Ca2YW2O8(AsO4) (I41/a) | r2SCAN+rVV10 | net moment 0.00 μB/atom